## L12 Pt3Pb (space group Pm-3m)
DFT (PBE) results
ρ: 18.69 g cm⁻³
mean NN distance: 2.920 Å
a: 4.129 Å
average distance from the Pb site to its 12 nearest neighbors: 2.920 Å
experimental value: a = 4.04 Å (L1_2 (AuCu3 type))

## La2Ni2Ga3Al (space group #38), -3% (010) biaxial strain
DFT (PBEsol) results
mean density of states in a window of roughly ±0.2 eV centred on E_F: 0.705 states/eV per atom
E_strained − E_unstrained: 23.79 meV atom⁻¹
average in-plane normal stress (+ tensile, − compressive): -6.681 GPa